r²SCAN+rVV10 gives the reaction [C4H9S]* + MoCl5 → Cl* + [C4H9S]MoCl4 at a full inhibitor layer of butanethiol (bound by BuSH → C4H9S* + H*; 0.8 per nm²) on bare amorphous HfO$_2$ substrate (in-plane cell area 1.19 nm²) (remark: one patch of a glass that a learned potential made) a Bader charge of the reacting Hf atom at the transition state of 2.69 e, a Bader charge of the reacting S atom at the transition state of -0.38 e, a Bader charge of the reacting Mo atom at the transition state of 2.02 e and a Bader charge of the reacting Cl atom at the transition state of -0.54 e. r²SCAN+rVV10 predicts that the reaction O-Hf(MeCp)2(OMe)* + H2O + H2O → O-Hf(MeCp)2(OH)* + MeOH + H2O (co-reactant's ligand exchange; following O-H* + Hf(MeCp)2Me(OMe) → O-Hf(MeCp)2(OMe)* + CH4; the grafted Hf is bonded to one O of the surface) on OH-terminated α-cristobalite SiO$_2$(101), 4.9 single SiOH/nm² (in-plane supercell area 1.63 nm²) has a Bader charge of the reacting Hf atom at the transition state of 2.43 e. r²SCAN+rVV10 predicts that the reaction HfCl4 → HfCl3* + Cl* at a full inhibitor layer of diethyl disulfide (bound by Et2S2 → 2 C2H5S*; 2.5 per nm²) on bare Ru(0001) (1.57 nm² cell) (remark: the inhibitors move aside, over an unknown barrier) has a Bader charge of the reacting Hf atom at the transition state of 2.17 e and a Bader charge of the reacting Cl atom at the transition state of -0.60 e.